DFT results

La2AlSi2 in Immm, orthorhombic by AM05 => volume 22.6 Å³ per atom
ordered ZnS0.4Se0.6 in Imm2, orthorhombic, +1.2% axial strain in the [010] direction by PBEsol => volume 21.1 Å³ per atom
Mg6IrAg2 in P-3m1, trigonal by HSE06 => volume 18.5 Å³ per atom
Mg2Cd3Te5 in R3m, -1% biaxial strain in the (10-10) plane by HSE06 => volume 34.3 Å³ per atom